The (110) surface of Bi25VO40 (C2) was studied in r2SCAN, where its surface energy per unit area equals 0.4 J m-2. GdTaO₄ (P2₁/c) was studied in r²SCAN, with HSE06's ε∞, where its highest Γ-point phonon frequency including LO–TO splitting equals 864 1/cm. Sc₅Ni₃ (P6₃/mcm) was studied in r2SCAN, where its average volume per atom equals 18 A^3/atom. Within r2SCAN, BeS (P4₂/mnm) is found to have a magnetic moment per atom of 0.0 μB per atom. Within r2SCAN, Ba₄Sm₂Cu₅TaO₁₄ (P4/mbm) is found to have a shear modulus G of 59 GPa and a Young's modulus of 150 GPa. TiGa₃ (Pm3̄m) was studied in r2SCAN, where its magnetic moment per atom equals 0.0 μB per atom. Within r2SCAN, a He interstitial in Hf(CN₂)₂ (P2₁/c) is found to have a M_tot(host cell + one He atom) − M_tot(host cell) of 0.00 Bohr magnetons. Within r²SCAN+U, K₂TiCl₄ (Pbam) is found to have a magnetic moment per atom of 0.0 μB per atom. Within r²SCAN+rVV10, K₂W₇S₁₆ (010) (Pc) (remark: perhaps lowered by a distortion) is found to have a surface energy per unit area of 1.3 J m-2. YAg4Sn3Te8 (R-3m) was studied in r2SCAN, where its shear modulus G equals 22 GPa and its Young's modulus equals 59 GPa. VSb2I2 (P-3m1) was studied in r²SCAN+D3, where its average volume per atom equals 34 A^3/atom. Within r²SCAN+rVV10, Ga₂Al₂GeSb₂Te (210) (C2) is found to have a surface energy per unit area of 0.8 J m-2.